Compound, Case, Method, Remark, ²⁷Al Fermi contact coupling A_iso [MHz], ²⁷Al dipolar hyperfine coupling b (A∥ = a_iso + 2b) [MHz]
2H-aluminium nitride, "pair made of Al-site B and Al-site Li, charge -1, spin 1/2, about C1 symmetry, nucleus: Al with 4 N at 1.86 to 1.96 Å, 1.96 Å from the atom with the most spin", PBEsol on HSE06 geometries, the isotropic part lacks core polarization, -19.0, 0.80